Calculated properties

amorphous SiBCN with 8% H (modelled as Si28B24N54C8H10), reaction B-N + HBr → B-Br + H-N of one molecule with one B-N bond, at one 1.44 Å bond picked as typical, with the attacked B bonded to 2 N and 1 C, and the leaving N to 2 B and 1 Si at angles of 98° and 129° to the bond / rev-vdW-DF2 on r2SCAN+rVV10 geometries (remark: the same calculation in r2SCAN+rVV10 missed its lab check on reaction energies; the glass is a bond-switching model; this glass's gap and easiest reactions may be those of defects; the attacked bond doesn't fully break) / ΔE_r with respect to the isolated gas molecule and the empty glass host (exothermic if < 0): 0.51 eV
reaction Al(Me-amd)(C2H5)* → Al(C2H5)* + Me-amd* on Al/Cu-terminated η2-CuAl(001) (axes b < c < a), Me-amd: N,N'-dimethylacetamidinate / RPBE//rev-vdW-DF2 (remark: this method puts whole depositions too far uphill) / reaction energy for separately adsorbed reactants and products: -0.02 eV